Computed values

- thermal ALD of Mo on Mo(111) from MoCl4, then HCOOH, doses: 10 Pa for 2 s then 100 Pa for 10 s, with 5 s purges: a mean-field microkinetic model on RPBE//rev-vdW-DF2 (worse than guessing on published processes) (remark: this model missed its lab check; saturation is unsure, as dense layers rebuild the surface; no growth of Mo; that may be false, as this functional puts deposition too far uphill) net Mo growth per cycle (100 °C) 0.00 atoms/nm², net Mo growth per cycle (200 °C) 0.00 atoms/nm², net Mo growth per cycle (300 °C) -0.072 atoms/nm²
- thermal ALD of MoSi2 by sequential Mo(CO)6, then Si2Cl6, then H2 exposures on Mo/Si-terminated tetragonal-phase MoSi2(110), doses: 10 Pa for 2 s then 100 Pa for 10 s then 100 Pa for 10 s, with 5 s purges: a mean-field microkinetic model on RPBE//rev-vdW-DF2 (worse than guessing on published processes) (remark: this model missed its lab check; growth from the precursor alone may be false; the model has no sink for the precursor's carbon, so any that stays limits growth; some by-products' volatility is assumed; etching; that may be false, as this functional puts deposition too far uphill; etching may be this functional's error) net Mo growth per cycle (400 °C) -0.58 atoms/nm², net Si growth per cycle (400 °C) -1.1 atoms/nm²